Calculated properties

Ba2IrGa6 [P-3m1, no. 164] was studied in r2SCAN, where its reflectance at 450 nm equals 48 %, its reflectance at 550 nm equals 57 %, its reflectance at 633 nm equals 60 % and its reflectance at 650 nm equals 61 %.
SrZnPoO [P63mc, no. 186] was studied in r2SCAN, where its me* in the ab plane equals 0.11 m₀ and its electron effective mass me* along the c direction equals 0.24 m₀.
VCuZnAl [P4mm, no. 99] was studied in r2SCAN, where its reflectance at 450 nm equals 56 %, its reflectance at 550 nm equals 59 %, its reflectance at 633 nm equals 58 % and its reflectance at 650 nm equals 59 %.
Within r²SCAN+rVV10, C4H6N4O3S2 [P-1, no. 2] is found to have an occupation n_2p per C atom of 2.5, a carbon 2p band centre (filled states only, valence band top at zero) of -5.01 eV, an occupation n_1s per H atom of 0.6, a hydrogen 1s band centre (filled states only, valence band top at zero) of -5.92 eV, an occupation n_2p per O atom of 4.7 and an oxygen 2p band centre (filled states only, valence band top at zero) of -3.15 eV.
Within r2SCAN, Zr12AuAl3 [P4/mmm, no. 123] is found to have a ħω_p of 3.10 eV, an rms band velocity at the Fermi level of 3.04 ×10⁵ m/s, a product of resistivity and mean free path of 16.5 ×10⁻¹⁶ Ω m², a lowest Drude plasma frequency of 2.89 eV, a max. plasma freq. of 3.20 eV and an electrical resistivity times electron mean free path (ρ·λ) for transport along the best axis of 15.4 ×10⁻¹⁶ Ω m².
CuMnGaO4 [P4122, no. 91] was studied in r²SCAN+U, where its magnetic moment on the copper atom equals -0.35 μB and its magnetic moment on the manganese atom equals 3.13 μB.
Within HSE06, Pd3PtS4 [P42/m, no. 84] is found to have a calculated band-gap energy of 0.9 eV.
C28H26N4O8 [P-1, no. 2] was studied in r²SCAN+rVV10, where its nearest-neighbour bond length d(H–O) equals 1.04 Å, its nearest-neighbour bond length d(C–H) equals 1.08 Å, its nearest-neighbour bond length d(C–O) equals 1.22 Å, its nearest-neighbour bond length d(C–N) equals 1.33 Å and its shortest C–C bond length equals 1.38 Å.
Re2Te3Se [P-1] was studied in r²SCAN+rVV10, where its calculated spin-orbit-corrected direct band-gap energy equals 0.88 eV.
FeNi6Pt2 [C2/m, no. 12] was studied in r2SCAN, where its μ_0M_s equals 0.89 T and its spin polarization at EF equals -64 %.
LaRh4Ge6 [I-42m, no. 121] was studied in r2SCAN, where its nearest-neighbour bond length d(Rh–Ge) equals 2.38 Å and its nearest-neighbour bond length d(La–Rh) equals 3.15 Å.
Within r2SCAN, InGa6Sn [Amm2, no. 38] is found to have a reflectance at 450 nm of 87 %, a reflectance at 550 nm of 84 %, a reflectance at 633 nm of 84 % and a reflectance at 650 nm of 84 %.
LaCu7O12 [Im-3] was studied in r2SCAN, where its occupation n_2p per O atom equals 4.9 and its oxygen 2p band centre (filled states only, valence band top at zero) equals -3.18 eV.
Rh5Ir4 [I4/mmm, no. 139] was studied in r2SCAN, where its N(EF) including spin-orbit coupling equals 0.93 per eV per atom and its cohesive energy Ec including the spin-orbit interaction equals 5.79 eV/atom.
Within r²SCAN+rVV10, C14H12Br2CoO6 [C2/c, no. 15] is found to have a calculated direct band gap of 1.42 eV.
Within HSE06, CeCoO3 [Cmcm] is found to have a magnitude of the largest Co magnetic moment within atomic spheres of 2.58 μB.